{"formula": "aqueous-phase B–F bond scission of [BF₃-F]⁻ by OH⁻", "case": "3 extra explicit H2O, [etchant] = 1 M, direct route, no adduct", "xc": "ωB97M-V/SMD//B3LYP-D4", "remark": "this method missed its lab check; continuum solvation is poor at so high a charge", "contribution of the gas-phase electronic energy to Δ‡G at T = 25 °C [kJ mol⁻¹]": 468.1, "continuum solvation correction ΔΔG_solv to the free-energy barrier at 25 °C [kJ mol⁻¹]": -333.5, "zero-point component ΔE_ZPE of the Gibbs activation energy at 25 °C [kJ mol⁻¹]": 3.9, "thermal enthalpy part of the Gibbs energy barrier at 25 °C [kJ mol⁻¹]": 0.3, "entropy correction (-TΔS) to the Gibbs activation energy at 25 °C [kJ mol⁻¹]": 50.5}
{"formula": "aqueous cleavage of the Si-O bond of Si(CH3)3-OSiH3 (a cluster model of a low-k organosilicate) by HF with acetic acid", "case": "3 more waters included explicitly, 1 mol dm⁻³ etchant with its components already associated, proceeds directly with no adduct", "xc": "ωB97M-V/SMD//B3LYP-D4", "remark": "this method missed its lab check", "contribution of the gas-phase electronic energy to Δ‡G at T = 25 °C [kJ mol⁻¹]": 83.2, "continuum solvation correction ΔΔG_solv to the free-energy barrier at 25 °C [kJ mol⁻¹]": -49.6, "zero-point component ΔE_ZPE of the Gibbs activation energy at 25 °C [kJ mol⁻¹]": 3.5, "thermal enthalpy part of the Gibbs energy barrier at 25 °C [kJ mol⁻¹]": 1.3, "entropy correction (-TΔS) to the Gibbs activation energy at 25 °C [kJ mol⁻¹]": 53.6}
{"formula": "the aqueous cleavage of the Si-N bond of Si(OH)3-N(CH3)2 (a cluster model of SiCN) by HF with H3O⁺", "case": "3 further explicit waters, etchant at 1 mol/L, its parts already together, associative path", "xc": "ωB97M-V/SMD//B3LYP-D4", "remark": "this method missed its lab check; ωB97M-V's Si-N barriers are far below those from measured etch rates", "contribution of the gas-phase electronic energy to Δ‡G at T = 25 °C [kJ mol⁻¹]": 79.2, "continuum solvation correction ΔΔG_solv to the free-energy barrier at 25 °C [kJ mol⁻¹]": -39.6, "zero-point component ΔE_ZPE of the Gibbs activation energy at 25 °C [kJ mol⁻¹]": -6.6, "thermal enthalpy part of the Gibbs energy barrier at 25 °C [kJ mol⁻¹]": -0.2, "entropy correction (-TΔS) to the Gibbs activation energy at 25 °C [kJ mol⁻¹]": -0.3}
{"formula": "the aqueous cleavage of the Si-O bond of SiF2-O in the ring SiF2O(SiH2O) (a cluster model of strained SiO2) by F⁻", "case": "3 further explicit waters, etchant at 1 mol/L, associative path", "xc": "ωB97M-V/SMD//B3LYP-D4", "remark": "this method missed its lab check; rough, as its top isn't a saddle", "contribution of the gas-phase electronic energy to Δ‡G at T = 25 °C [kJ mol⁻¹]": -30.1, "continuum solvation correction ΔΔG_solv to the free-energy barrier at 25 °C [kJ mol⁻¹]": 7.9, "zero-point component ΔE_ZPE of the Gibbs activation energy at 25 °C [kJ mol⁻¹]": 8.8, "thermal enthalpy part of the Gibbs energy barrier at 25 °C [kJ mol⁻¹]": 1.4, "entropy correction (-TΔS) to the Gibbs activation energy at 25 °C [kJ mol⁻¹]": 50.9}
{"formula": "cleavage of the Si–N bond of the silicon nitride cluster model Si(NH₂)₃-NH₂ by HCl in aqueous solution", "case": "3 more waters included explicitly, 1 mol dm⁻³ etchant with its components already associated, proceeds directly with no adduct", "xc": "ωB97M-V/SMD//B3LYP-D4", "remark": "this method missed its lab check; a lower path may exist; ωB97M-V's Si-N barriers are far below those from measured etch rates", "contribution of the gas-phase electronic energy to Δ‡G at T = 25 °C [kJ mol⁻¹]": 42.5, "continuum solvation correction ΔΔG_solv to the free-energy barrier at 25 °C [kJ mol⁻¹]": 12.8, "zero-point component ΔE_ZPE of the Gibbs activation energy at 25 °C [kJ mol⁻¹]": -5.1, "thermal enthalpy part of the Gibbs energy barrier at 25 °C [kJ mol⁻¹]": 0.7, "entropy correction (-TΔS) to the Gibbs activation energy at 25 °C [kJ mol⁻¹]": -1.4}
{"formula": "the aqueous cleavage of the Hf-O bond of HfF3-OSi(OH)3 (a cluster model of a silicate of Hf) by F⁻", "case": "3 further explicit waters, etchant at 1 mol/L, a path on which the metal first binds the new group", "xc": "ωB97M-V/SMD//B3LYP-D4", "remark": "this method missed its lab check; rough, as its top isn't a saddle; the metal has fewer neighbors than in many solids, so may react far more easily than its film; the metal may hold too few waters; ωB97M-V's barriers on metals are below measured ones; forms with a further bridge, which can be much lower, were left out", "contribution of the gas-phase electronic energy to Δ‡G at T = 25 °C [kJ mol⁻¹]": 12.0, "continuum solvation correction ΔΔG_solv to the free-energy barrier at 25 °C [kJ mol⁻¹]": 56.7, "zero-point component ΔE_ZPE of the Gibbs activation energy at 25 °C [kJ mol⁻¹]": -6.1, "thermal enthalpy part of the Gibbs energy barrier at 25 °C [kJ mol⁻¹]": -0.4, "entropy correction (-TΔS) to the Gibbs activation energy at 25 °C [kJ mol⁻¹]": -2.0}
{"formula": "Ge–F bond cleavage in Ge(OH)₃-F by HCl in aqueous solution", "case": "associative reaction path, 1 M etchant as a preformed complex, 3 added explicit waters", "xc": "ωB97M-V/SMD//B3LYP-D4", "remark": "this method missed its lab check", "contribution of the gas-phase electronic energy to Δ‡G at T = 25 °C [kJ mol⁻¹]": -77.6, "continuum solvation correction ΔΔG_solv to the free-energy barrier at 25 °C [kJ mol⁻¹]": 49.3, "zero-point component ΔE_ZPE of the Gibbs activation energy at 25 °C [kJ mol⁻¹]": 4.5, "thermal enthalpy part of the Gibbs energy barrier at 25 °C [kJ mol⁻¹]": -0.5, "entropy correction (-TΔS) to the Gibbs activation energy at 25 °C [kJ mol⁻¹]": 53.0}
{"formula": "cleavage of the Si–O bond in Si(CH₃)₃-OSiH₃, a molecular model of low-k organosilicate glass, by the NH₂O⁻ ion in water", "case": "3 additional explicit water molecules, 1 M etchant, associative mechanism", "xc": "ωB97M-V/SMD//B3LYP-D4", "remark": "this method missed its lab check", "contribution of the gas-phase electronic energy to Δ‡G at T = 25 °C [kJ mol⁻¹]": -50.4, "continuum solvation correction ΔΔG_solv to the free-energy barrier at 25 °C [kJ mol⁻¹]": 38.5, "zero-point component ΔE_ZPE of the Gibbs activation energy at 25 °C [kJ mol⁻¹]": 11.4, "thermal enthalpy part of the Gibbs energy barrier at 25 °C [kJ mol⁻¹]": -0.9, "entropy correction (-TΔS) to the Gibbs activation energy at 25 °C [kJ mol⁻¹]": 55.3}
{"formula": "Si-Si scission by H2O(l) (Si model cluster: Si(SiH₃)₂(OH)-SiH₃)", "case": "pure water, 6 explicit water molecules added, via the associative pathway", "xc": "ωB97M-V/SMD//B3LYP-D4", "remark": "this method missed its lab check", "contribution of the gas-phase electronic energy to Δ‡G at T = 25 °C [kJ mol⁻¹]": 69.3, "continuum solvation correction ΔΔG_solv to the free-energy barrier at 25 °C [kJ mol⁻¹]": -31.1, "zero-point component ΔE_ZPE of the Gibbs activation energy at 25 °C [kJ mol⁻¹]": 1.8, "thermal enthalpy part of the Gibbs energy barrier at 25 °C [kJ mol⁻¹]": -5.1, "entropy correction (-TΔS) to the Gibbs activation energy at 25 °C [kJ mol⁻¹]": 60.4}
{"formula": "aqueous SiF₂-Si + H2O reaction (Si–Si cleavage, (100)-like edge of the H-capped Si10 cage)", "case": "pure water, 3 explicit water molecules added, via the associative pathway", "xc": "ωB97M-V/SMD//B3LYP-D4", "remark": "this method missed its lab check", "contribution of the gas-phase electronic energy to Δ‡G at T = 25 °C [kJ mol⁻¹]": 74.3, "continuum solvation correction ΔΔG_solv to the free-energy barrier at 25 °C [kJ mol⁻¹]": -67.7, "zero-point component ΔE_ZPE of the Gibbs activation energy at 25 °C [kJ mol⁻¹]": 2.6, "thermal enthalpy part of the Gibbs energy barrier at 25 °C [kJ mol⁻¹]": 0.1, "entropy correction (-TΔS) to the Gibbs activation energy at 25 °C [kJ mol⁻¹]": 44.2}
{"formula": "In–O bond scission in In(OH)₂(H₂O)-OIn(OH)₂(H₂O), a molecular model of In₂O₃, via acidic hydrolysis with H₃O⁺ in water", "case": "3 additional explicit water molecules, 1 M etchant, hydrolysis", "xc": "ωB97M-V/SMD//B3LYP-D4", "remark": "this method missed its lab check; the metal has fewer neighbors than in many solids, so may react far more easily than its film; the metal may hold too few waters; ωB97M-V's barriers on metals are below measured ones; forms with a further bridge, which can be much lower, were left out", "contribution of the gas-phase electronic energy to Δ‡G at T = 25 °C [kJ mol⁻¹]": 62.0, "continuum solvation correction ΔΔG_solv to the free-energy barrier at 25 °C [kJ mol⁻¹]": -10.2, "zero-point component ΔE_ZPE of the Gibbs activation energy at 25 °C [kJ mol⁻¹]": -2.1, "thermal enthalpy part of the Gibbs energy barrier at 25 °C [kJ mol⁻¹]": -2.9, "entropy correction (-TΔS) to the Gibbs activation energy at 25 °C [kJ mol⁻¹]": 5.1}
{"formula": "BF₂-OSi(OH)₃ + F⁻ reaction in water (B-O cleavage, borosilicate glass cluster model)", "case": "3 additional explicit water molecules, 1 M etchant, associative mechanism", "xc": "ωB97M-V/SMD//B3LYP-D4", "remark": "this method missed its lab check; a lower path may exist", "contribution of the gas-phase electronic energy to Δ‡G at T = 25 °C [kJ mol⁻¹]": 151.7, "continuum solvation correction ΔΔG_solv to the free-energy barrier at 25 °C [kJ mol⁻¹]": 4.7, "zero-point component ΔE_ZPE of the Gibbs activation energy at 25 °C [kJ mol⁻¹]": -13.9, "thermal enthalpy part of the Gibbs energy barrier at 25 °C [kJ mol⁻¹]": 5.0, "entropy correction (-TΔS) to the Gibbs activation energy at 25 °C [kJ mol⁻¹]": -13.6}
{"formula": "the aqueous cleavage of the Al-O bond of Al(OH)2(H2O)-OSi(OH)3 (a cluster model of a silicate of Al) by NH3", "case": "3 further explicit waters, etchant at 1 mol/L, a path on which the metal first binds the new group", "xc": "ωB97M-V/SMD//B3LYP-D4", "remark": "this method missed its lab check; the metal has fewer neighbors than in many solids, so may react far more easily than its film; the metal may hold too few waters; ωB97M-V's barriers on metals are below measured ones; forms with a further bridge, which can be much lower, were left out", "contribution of the gas-phase electronic energy to Δ‡G at T = 25 °C [kJ mol⁻¹]": 67.0, "continuum solvation correction ΔΔG_solv to the free-energy barrier at 25 °C [kJ mol⁻¹]": -7.7, "zero-point component ΔE_ZPE of the Gibbs activation energy at 25 °C [kJ mol⁻¹]": -7.7, "thermal enthalpy part of the Gibbs energy barrier at 25 °C [kJ mol⁻¹]": -5.4, "entropy correction (-TΔS) to the Gibbs activation energy at 25 °C [kJ mol⁻¹]": 11.0}
{"formula": "Si-H bond oxidation by HO₂⁻ in water (Si cluster model Si(SiH₃)₃-H)", "case": "3 extra explicit H2O, [etchant] = 1 M, multistep oxidation pathway", "xc": "ωB97M-V/SMD//B3LYP-D4", "remark": "this method missed its lab check; probably too high, as this functional overestimates saddles with a long O-O bond", "contribution of the gas-phase electronic energy to Δ‡G at T = 25 °C [kJ mol⁻¹]": -39.9, "continuum solvation correction ΔΔG_solv to the free-energy barrier at 25 °C [kJ mol⁻¹]": 79.6, "zero-point component ΔE_ZPE of the Gibbs activation energy at 25 °C [kJ mol⁻¹]": -0.2, "thermal enthalpy part of the Gibbs energy barrier at 25 °C [kJ mol⁻¹]": 2.1, "entropy correction (-TΔS) to the Gibbs activation energy at 25 °C [kJ mol⁻¹]": 49.3}
{"formula": "aqueous cleavage of the Si-O bond of Si(OSi(OH)3)2(OH)-OSi(OH)3 (a cluster model of SiO2) by HF with H3O⁺", "case": "associative reaction path, 1 M etchant as a preformed complex, 3 added explicit waters", "xc": "ωB97M-V/SMD//B3LYP-D4", "remark": "this method missed its lab check", "contribution of the gas-phase electronic energy to Δ‡G at T = 25 °C [kJ mol⁻¹]": -140.9, "continuum solvation correction ΔΔG_solv to the free-energy barrier at 25 °C [kJ mol⁻¹]": 119.2, "zero-point component ΔE_ZPE of the Gibbs activation energy at 25 °C [kJ mol⁻¹]": 20.1, "thermal enthalpy part of the Gibbs energy barrier at 25 °C [kJ mol⁻¹]": -4.5, "entropy correction (-TΔS) to the Gibbs activation energy at 25 °C [kJ mol⁻¹]": 69.9}
{"formula": "SiH(GeH₃)₂-H + HF₂⁻ (aqueous Si-H cleavage, SiGe cluster model)", "case": "3 additional explicit water molecules, 1 M etchant, associative mechanism", "xc": "ωB97M-V/SMD//B3LYP-D4", "remark": "this method missed its lab check", "contribution of the gas-phase electronic energy to Δ‡G at T = 25 °C [kJ mol⁻¹]": -31.9, "continuum solvation correction ΔΔG_solv to the free-energy barrier at 25 °C [kJ mol⁻¹]": 61.4, "zero-point component ΔE_ZPE of the Gibbs activation energy at 25 °C [kJ mol⁻¹]": 0.1, "thermal enthalpy part of the Gibbs energy barrier at 25 °C [kJ mol⁻¹]": 2.3, "entropy correction (-TΔS) to the Gibbs activation energy at 25 °C [kJ mol⁻¹]": 47.9}
{"formula": "the aqueous cleavage of the Si-O bond of Si(CH3)3-OSiH3 (a cluster model of a low-k organosilicate) by F⁻", "case": "3 further explicit waters, etchant at 1 mol/L, associative path", "xc": "ωB97M-V/SMD//B3LYP-D4", "remark": "this method missed its lab check", "contribution of the gas-phase electronic energy to Δ‡G at T = 25 °C [kJ mol⁻¹]": -38.7, "continuum solvation correction ΔΔG_solv to the free-energy barrier at 25 °C [kJ mol⁻¹]": 54.7, "zero-point component ΔE_ZPE of the Gibbs activation energy at 25 °C [kJ mol⁻¹]": 11.0, "thermal enthalpy part of the Gibbs energy barrier at 25 °C [kJ mol⁻¹]": -2.8, "entropy correction (-TΔS) to the Gibbs activation energy at 25 °C [kJ mol⁻¹]": 61.6}
{"formula": "the aqueous oxidation of the Ge-Ge bond of GeH(GeH3)(SiH3)-GeH3 (a cluster model of SiGe) by peracetic acid", "case": "3 further explicit waters, etchant at 1 mol/L, one-step oxidation", "xc": "ωB97M-V/SMD//B3LYP-D4", "remark": "this method missed its lab check; B3LYP-D4 and ωB97M-V disagree, so the saddle may be misplaced; probably too high, as this functional overestimates saddles with a long O-O bond; ωB97M-V's barriers for Ge and SiGe are far above those from measured etch rates", "contribution of the gas-phase electronic energy to Δ‡G at T = 25 °C [kJ mol⁻¹]": 105.1, "continuum solvation correction ΔΔG_solv to the free-energy barrier at 25 °C [kJ mol⁻¹]": -5.0, "zero-point component ΔE_ZPE of the Gibbs activation energy at 25 °C [kJ mol⁻¹]": 0.2, "thermal enthalpy part of the Gibbs energy barrier at 25 °C [kJ mol⁻¹]": 2.2, "entropy correction (-TΔS) to the Gibbs activation energy at 25 °C [kJ mol⁻¹]": 51.6}
{"formula": "oxidation of the Ga–P bond in the GaP cluster model GaCl₂(H₂O)-PH₂ by Br₂ in aqueous solution", "case": "3 extra explicit H2O, [etchant] = 1 M, multistep oxidation pathway", "xc": "ωB97M-V/SMD//B3LYP-D4", "remark": "this method missed its lab check; the metal has fewer neighbors than in many solids, so may react far more easily than its film; the metal may hold too few waters; ωB97M-V's barriers on metals are below measured ones", "contribution of the gas-phase electronic energy to Δ‡G at T = 25 °C [kJ mol⁻¹]": -89.4, "continuum solvation correction ΔΔG_solv to the free-energy barrier at 25 °C [kJ mol⁻¹]": 66.4, "zero-point component ΔE_ZPE of the Gibbs activation energy at 25 °C [kJ mol⁻¹]": 3.3, "thermal enthalpy part of the Gibbs energy barrier at 25 °C [kJ mol⁻¹]": 0.0, "entropy correction (-TΔS) to the Gibbs activation energy at 25 °C [kJ mol⁻¹]": 56.7}
{"formula": "aqueous H₂O₂ oxidation of the Ge–H bond in the SiGe model cluster GeH(SiH₃)(OH)–H", "case": "3 extra explicit waters, c(etchant) = 1 mol/L, oxidation in one step", "xc": "ωB97M-V/SMD//B3LYP-D4", "remark": "this method missed its lab check; B3LYP-D4 and ωB97M-V disagree, so the saddle may be misplaced; probably too high, as this functional overestimates saddles with a long O-O bond; ωB97M-V's barriers for Ge and SiGe are far above those from measured etch rates", "contribution of the gas-phase electronic energy to Δ‡G at T = 25 °C [kJ mol⁻¹]": 58.7, "continuum solvation correction ΔΔG_solv to the free-energy barrier at 25 °C [kJ mol⁻¹]": 56.2, "zero-point component ΔE_ZPE of the Gibbs activation energy at 25 °C [kJ mol⁻¹]": -3.6, "thermal enthalpy part of the Gibbs energy barrier at 25 °C [kJ mol⁻¹]": -0.4, "entropy correction (-TΔS) to the Gibbs activation energy at 25 °C [kJ mol⁻¹]": 51.4}
{"formula": "splitting of the silicon model compound SiH(OH)₂-SiH₃ at the Si-Si bond by HF in water", "case": "3 additional explicit water molecules, 1 M etchant, associative mechanism", "xc": "ωB97M-V/SMD//B3LYP-D4", "remark": "this method missed its lab check", "contribution of the gas-phase electronic energy to Δ‡G at T = 25 °C [kJ mol⁻¹]": 74.6, "continuum solvation correction ΔΔG_solv to the free-energy barrier at 25 °C [kJ mol⁻¹]": -53.9, "zero-point component ΔE_ZPE of the Gibbs activation energy at 25 °C [kJ mol⁻¹]": 2.8, "thermal enthalpy part of the Gibbs energy barrier at 25 °C [kJ mol⁻¹]": 0.3, "entropy correction (-TΔS) to the Gibbs activation energy at 25 °C [kJ mol⁻¹]": 44.5}
{"formula": "breaking of the germanium–silicon bond of Ge(OSiH₃)₂(SiH₃)-SiH₃, a cluster mimicking SiGe covered by its native oxide, by the OH⁻ ion in water", "case": "3 additional explicit water molecules, 1 M etchant, associative mechanism", "xc": "ωB97M-V/SMD//B3LYP-D4", "remark": "this method missed its lab check; rough, as its top isn't a saddle; ωB97M-V's barriers for Ge and SiGe are far above those from measured etch rates", "contribution of the gas-phase electronic energy to Δ‡G at T = 25 °C [kJ mol⁻¹]": 92.2, "continuum solvation correction ΔΔG_solv to the free-energy barrier at 25 °C [kJ mol⁻¹]": -5.7, "zero-point component ΔE_ZPE of the Gibbs activation energy at 25 °C [kJ mol⁻¹]": -8.8, "thermal enthalpy part of the Gibbs energy barrier at 25 °C [kJ mol⁻¹]": 1.2, "entropy correction (-TΔS) to the Gibbs activation energy at 25 °C [kJ mol⁻¹]": -4.8}
{"formula": "aqueous Si-O bond rupture in the Si(NH₂)₃-OSiH₃ cluster model of Si oxynitride with OH⁻ as the etching species", "case": "3 additional explicit water molecules, 1 M etchant, associative mechanism", "xc": "ωB97M-V/SMD//B3LYP-D4", "remark": "this method missed its lab check", "contribution of the gas-phase electronic energy to Δ‡G at T = 25 °C [kJ mol⁻¹]": -34.9, "continuum solvation correction ΔΔG_solv to the free-energy barrier at 25 °C [kJ mol⁻¹]": 23.1, "zero-point component ΔE_ZPE of the Gibbs activation energy at 25 °C [kJ mol⁻¹]": 16.6, "thermal enthalpy part of the Gibbs energy barrier at 25 °C [kJ mol⁻¹]": -7.2, "entropy correction (-TΔS) to the Gibbs activation energy at 25 °C [kJ mol⁻¹]": 69.1}
{"formula": "H₂SO₄-aided aqueous reaction of water with the SiO₂ model cluster Si(OH)₃-OSi(OH)₃ that breaks the Si–O bond", "case": "associative reaction path, 1 M etchant as a preformed complex, 3 added explicit waters", "xc": "ωB97M-V/SMD//B3LYP-D4", "remark": "this method missed its lab check", "contribution of the gas-phase electronic energy to Δ‡G at T = 25 °C [kJ mol⁻¹]": -46.7, "continuum solvation correction ΔΔG_solv to the free-energy barrier at 25 °C [kJ mol⁻¹]": 54.4, "zero-point component ΔE_ZPE of the Gibbs activation energy at 25 °C [kJ mol⁻¹]": 3.9, "thermal enthalpy part of the Gibbs energy barrier at 25 °C [kJ mol⁻¹]": -2.6, "entropy correction (-TΔS) to the Gibbs activation energy at 25 °C [kJ mol⁻¹]": 61.8}
{"formula": "splitting of the germanium–oxygen bond of Ge(OH)₃-OSiH₃, a cluster mimicking the oxide formed from SiGe, by a water molecule in aqueous solution", "case": "pure water, 3 explicit water molecules added, via the associative pathway", "xc": "ωB97M-V/SMD//B3LYP-D4", "remark": "this method missed its lab check", "contribution of the gas-phase electronic energy to Δ‡G at T = 25 °C [kJ mol⁻¹]": -31.1, "continuum solvation correction ΔΔG_solv to the free-energy barrier at 25 °C [kJ mol⁻¹]": 14.7, "zero-point component ΔE_ZPE of the Gibbs activation energy at 25 °C [kJ mol⁻¹]": 13.7, "thermal enthalpy part of the Gibbs energy barrier at 25 °C [kJ mol⁻¹]": -6.2, "entropy correction (-TΔS) to the Gibbs activation energy at 25 °C [kJ mol⁻¹]": 60.7}
{"formula": "the aqueous oxidation of the Si-Si bond of Si(AsH2)(SiH3)(OH)-SiH3 (a cluster model of silicon with arsenic) by peracetic acid", "case": "3 further explicit waters, etchant at 1 mol/L, multistep oxidation", "xc": "ωB97M-V/SMD//B3LYP-D4", "remark": "this method missed its lab check", "contribution of the gas-phase electronic energy to Δ‡G at T = 25 °C [kJ mol⁻¹]": 20.0, "continuum solvation correction ΔΔG_solv to the free-energy barrier at 25 °C [kJ mol⁻¹]": 1.8, "zero-point component ΔE_ZPE of the Gibbs activation energy at 25 °C [kJ mol⁻¹]": 6.2, "thermal enthalpy part of the Gibbs energy barrier at 25 °C [kJ mol⁻¹]": -2.8, "entropy correction (-TΔS) to the Gibbs activation energy at 25 °C [kJ mol⁻¹]": 61.9}
{"formula": "H₃PO₄ attack in aqueous solution that breaks the Si–Si bond of the silicon model compound SiH₃-SiH₃", "case": "3 extra explicit H2O, [etchant] = 1 M, direct route, no adduct", "xc": "ωB97M-V/SMD//B3LYP-D4", "remark": "this method missed its lab check", "contribution of the gas-phase electronic energy to Δ‡G at T = 25 °C [kJ mol⁻¹]": 56.0, "continuum solvation correction ΔΔG_solv to the free-energy barrier at 25 °C [kJ mol⁻¹]": 27.5, "zero-point component ΔE_ZPE of the Gibbs activation energy at 25 °C [kJ mol⁻¹]": -1.3, "thermal enthalpy part of the Gibbs energy barrier at 25 °C [kJ mol⁻¹]": -2.1, "entropy correction (-TΔS) to the Gibbs activation energy at 25 °C [kJ mol⁻¹]": 52.3}
{"formula": "hydrolysis of the Si–Si bond in the SiGe cluster model Si(GeH₃)(SiH₃)(OH)-SiH₃ in aqueous solution", "case": "direct reaction in pure water with 3 more waters included explicitly, no intermediate adduct", "xc": "ωB97M-V/SMD//B3LYP-D4", "remark": "this method missed its lab check", "contribution of the gas-phase electronic energy to Δ‡G at T = 25 °C [kJ mol⁻¹]": 145.5, "continuum solvation correction ΔΔG_solv to the free-energy barrier at 25 °C [kJ mol⁻¹]": -85.0, "zero-point component ΔE_ZPE of the Gibbs activation energy at 25 °C [kJ mol⁻¹]": 1.6, "thermal enthalpy part of the Gibbs energy barrier at 25 °C [kJ mol⁻¹]": -1.6, "entropy correction (-TΔS) to the Gibbs activation energy at 25 °C [kJ mol⁻¹]": 47.6}
{"formula": "aqueous cleavage of the Si-O bond of Si(CH3)3-OSi(OH)3 (a cluster model of a silylated oxide or low-k film) by water", "case": "direct reaction in pure water with 3 more waters included explicitly, no intermediate adduct", "xc": "ωB97M-V/SMD//B3LYP-D4", "remark": "this method missed its lab check", "contribution of the gas-phase electronic energy to Δ‡G at T = 25 °C [kJ mol⁻¹]": 129.7, "continuum solvation correction ΔΔG_solv to the free-energy barrier at 25 °C [kJ mol⁻¹]": -37.9, "zero-point component ΔE_ZPE of the Gibbs activation energy at 25 °C [kJ mol⁻¹]": 7.9, "thermal enthalpy part of the Gibbs energy barrier at 25 °C [kJ mol⁻¹]": 0.8, "entropy correction (-TΔS) to the Gibbs activation energy at 25 °C [kJ mol⁻¹]": 44.0}
{"formula": "aqueous cleavage of the Si-H bond of Si(OSiH3)3-H (a cluster model of silicon's native oxide) by HF2⁻ with NH4⁺", "case": "associative reaction path, 1 M etchant as a preformed complex, 3 added explicit waters", "xc": "ωB97M-V/SMD//B3LYP-D4", "remark": "this method missed its lab check", "contribution of the gas-phase electronic energy to Δ‡G at T = 25 °C [kJ mol⁻¹]": 16.0, "continuum solvation correction ΔΔG_solv to the free-energy barrier at 25 °C [kJ mol⁻¹]": 1.3, "zero-point component ΔE_ZPE of the Gibbs activation energy at 25 °C [kJ mol⁻¹]": 2.7, "thermal enthalpy part of the Gibbs energy barrier at 25 °C [kJ mol⁻¹]": -0.2, "entropy correction (-TΔS) to the Gibbs activation energy at 25 °C [kJ mol⁻¹]": 59.0}
{"formula": "aqueous cleavage of the Si-H bond of Si(SiH3)(PH2)(OH)-H (a cluster model of silicon with phosphorus) by water", "case": "pure water, 3 explicit water molecules added, via the associative pathway", "xc": "ωB97M-V/SMD//B3LYP-D4", "remark": "this method missed its lab check", "contribution of the gas-phase electronic energy to Δ‡G at T = 25 °C [kJ mol⁻¹]": 60.8, "continuum solvation correction ΔΔG_solv to the free-energy barrier at 25 °C [kJ mol⁻¹]": 0.1, "zero-point component ΔE_ZPE of the Gibbs activation energy at 25 °C [kJ mol⁻¹]": -5.2, "thermal enthalpy part of the Gibbs energy barrier at 25 °C [kJ mol⁻¹]": -2.5, "entropy correction (-TΔS) to the Gibbs activation energy at 25 °C [kJ mol⁻¹]": 48.4}
{"formula": "HF attack on the germanium model cluster GeH₂(GeH₃)-GeH₃ with Ge–Ge bond rupture in aqueous solution", "case": "3 extra explicit H2O, [etchant] = 1 M, direct route, no adduct", "xc": "ωB97M-V/SMD//B3LYP-D4", "remark": "this method missed its lab check; ωB97M-V's barriers for Ge and SiGe are far above those from measured etch rates", "contribution of the gas-phase electronic energy to Δ‡G at T = 25 °C [kJ mol⁻¹]": 153.8, "continuum solvation correction ΔΔG_solv to the free-energy barrier at 25 °C [kJ mol⁻¹]": -34.0, "zero-point component ΔE_ZPE of the Gibbs activation energy at 25 °C [kJ mol⁻¹]": -7.9, "thermal enthalpy part of the Gibbs energy barrier at 25 °C [kJ mol⁻¹]": 2.6, "entropy correction (-TΔS) to the Gibbs activation energy at 25 °C [kJ mol⁻¹]": 45.3}